First-principles data

* CdSnO3 in No. 63: HSE06 calculated band-gap energy 2.38 eV [experiment: CdSnO3 (perovskite): band gap = 3.0 eV]
* VP4 in No. 12: PBEsol bulk modulus B0 133 GPa
* Ti2MoB2 in No. 127: LDA ΔHf -0.75 eV atom⁻¹
* MgHfN2 in I41/amd, +2.4% uniaxial strain along [100]: PET-OMat-S (machine-learned potential) E_strained − E_unstrained 6.551 meV/atom, uniaxial stress σ (positive in tension) 7.508 GPa